DFT results

Compound  Space group  Case  Method  Remark  Result
gaseous La(iPr-fmd)  -  name: (N,N'-diisopropylformamidinato)lanthanum  PBE0-D3(BJ)//ωB97X-D3(BJ)  not checked against measurements; a ground state's spin is unsure  ionization energy without geometry relaxation 4.42 eV; adiabatic IE with rearrangement upon ionization 4.37 eV; vertical electron affinity 0.38 eV; EA (adiabatic) 0.46 eV
wet-etch reaction in which HCl in water breaks the Si-Si bond of silicon modeled as a Si(OH)₃-SiH₃ cluster  -  3 further explicit waters, etchant at 1 mol/L, its parts already together, direct path with no adduct  LC-ωPBE-D3(BJ)/SMD//B3LYP-D4  this method missed its lab check  G_rel of the reactant complex (RC) at 25 °C, with the infinitely separated reactants set to zero 16.2 kJ/mol; Gibbs free energy of the transition state (Si–Cl formation, Si–Si cleavage and 2 H transfers) relative to the separated reactants at 25 °C 132.9 kJ/mol; relative Gibbs energy of the post-reaction complex (25 °C, separated reactants as zero) -63.1 kJ/mol
gaseous GeH3F⁺  -  doublet, rearranged, cation of: fluorogermane  ωB97X-D3(BJ)  -  Hirshfeld partial charge on germanium 0.64 e; least positive hydrogen partial atomic charge (Hirshfeld) 0.03 e; highest net charge on an individual hydrogen atom from Hirshfeld population analysis 0.32 e; Hirshfeld partial charge on fluorine -0.02 e; net Hirshfeld spin population at the Ge site 0.78; minimum Hirshfeld atomic spin population ρs(H) 0.00
Ge  Fd3̄m, no. 227  in shear on (001) along [110], other stresses relaxed  PBEsol  -  τ_true(γ = 1.4%) 0.82 GPa; τ_true(γ = 3.5%) 2.05 GPa; τ_true(γ = 7%) 3.94 GPa; τ_true(γ = 10.5%) 5.61 GPa; τ_true(γ = 14%) 7.14 GPa; τ_true(γ = 17.5%) 8.17 GPa
c-Si  -  defect pair of a silicon vacancy and a silicon vacancy, in its lowest form at each charge  HSE06  the spin is unsure  lowest principal value of the defect elastic dipole, q = -1, Fermi energy at the valence-band maximum (expansion positive) -29.3 eV; P2 (principal elastic dipole components ordered P1 ≤ P2 ≤ P3, positive = expansive), q = -1, EF = E_VBM -12.4 eV; maximum principal elastic dipole, charge -1, EF − E_VBM = 0 (positive for expansion) -8.0 eV
a-In–Ga–Zn–O with cation ratio In:Ga:Zn = 2:1:2  -  Zn atom (bonded to 4 O; 2.38 Å from the defect) at interstitial H (charge -1; as a hydroxyl; nearest metals Zn at 2.4 Å, Ga at 2.5 Å, Ga at 2.6 Å, In at 2.8 Å and Ga at 2.8 Å)  r2SCAN  not checked against measurements; a learned potential made the glass; the structure isn't a minimum in HSE06; it may ionize in a larger cell; metals trap two of the electrons, and in HSE06 such forms are almost never as stable as charge +1; includes a lasting rearrangement of the glass; without the cell's charged background, about 0.2 eV higher per unit of positive charge; with the core hole its sign may differ  Zn 1s binding energy shift without final-state effects, relative to the Zn average in the defect-free film 0.33 eV; defect-induced initial-state shift in the Zn 1s binding energy of the same atom 0.10 eV
aqueous reaction in which H₂O₂ oxidizes the germanium cluster model GeH(GeH₃)₂-H at its Ge–H bond  -  no further explicit waters, etchant at 1 mol/L, one-step oxidation  ωB97M-V/SMD//B3LYP-D4  this method missed its lab check; a closed shell was kept, though an open one is lower; B3LYP-D4 and ωB97M-V disagree, so the saddle may be misplaced; probably too high, as this functional overestimates saddles with a long O-O bond; ωB97M-V's barriers for Ge and SiGe are far above those from measured etch rates  Gibbs free energy barrier at 25 °C (largest rise from the reactants or any preceding minimum) 162.6 kJ/mol; log10 of the pseudo-first-order Eyring rate constant per bond in s⁻¹ at 25 °C and 1 mol/L etchant -15.7; common logarithm of the per-bond second-order rate constant k2 in L mol⁻¹ s⁻¹ (Eyring theory, 25 °C, infinite dilution) -15.7
gas-phase electron-impact dissociative ionization e + CrOCl₂ → CrOCl⁺ + Cl + 2e  -  -  r2SCAN-D4//ωB97X-D3(BJ)  not checked against measurements; a ground state's spin is unsure  thermodynamic threshold (T = 0 K) 13.01 eV